| Crystal | System | Theory | Remark | Energy of the parent bulk crystal relative to the bulk monoclinic (P21/c) phase [meV per cation] |
|---|---|---|---|---|
| a free-standing (110) film of 6 cation layers cut from non-polar orthorhombic (Pbcn) ZrO2 | indexed on a 5.0 × 5.6 × 5.2 Å cell, bare, held to its symmetry | one-shot HSE06 on r²SCAN+rVV10 orbitals and geometries | not checked against measurements | 108.6 |